Simulation summary

Task: estimate the DD-PBE0 on r²SCAN+rVV10 geometries result for perovskite-phase SrHfO3 ((111)-oriented film under 0% biaxial strain, Pnma phase) (remark: not checked against measurements).
Answer: calculated band gap 6.38 eV

Task: estimate the HSE06 result for wurtzite AlN co-doped with Be (25% of cation sites) and Ti (25% of cation sites) (fully relaxed, single Al24Be12Ti12N48 SQS) (remark: this method missed its lab check).
Answer: calculated band gap (counting any defect levels) 3.05 eV